## m-HfO2, Sn_Hf-S_O complex, charge -1, spin 1/2, on the O site with 3 Hf at a mean 2.08 Å, about C1 symmetry, nucleus: Hf with 7 O at 2.06 to 2.20 Å, 3.88 Å from the atom with the most spin
PBEsol on HSE06 geometries results
remark: this charge is never the stable one; the isotropic part lacks core polarization
¹⁷⁷Hf isotropic hyperfine parameter a_iso: 12.8 MHz
axial part (A∥ − A_iso)/2 of the ¹⁷⁷Hf hyperfine tensor: 1.04 MHz